crystal	symmetry	system	method	remark	result
RbLi₂YCl₆	R3̄	V_Y× defect, 40-atom cell	r2SCAN meta-GGA	-	calculated widest DOS gap near the Fermi level E<sub>F</sub> 4.931 eV; calculated E<sub>gap</sub> (HOMO-LUMO) 0.335 eV
Hf<sub>5</sub>MoRu<sub>4</sub>	#123	-	PET-OMat-S (machine-learned potential)	without LO-TO splitting	highest-frequency Γ mode without LO–TO splitting 208 cm^-1
Sr2HfTe4	Pbam	(010) surface, 13.1 Å film	DFT-LDA	-	ionisation energy 4.5 eV
WSnS<sub>4</sub>	-	Cr incorporated on the Sn sublattice in a sheet, 1/6 substitution	HSEsol	-	spin polarization ratio near the Fermi energy 16.24 %; cell spin magnetic moment 0.477 μB; maximum local spin moment 2.630 μB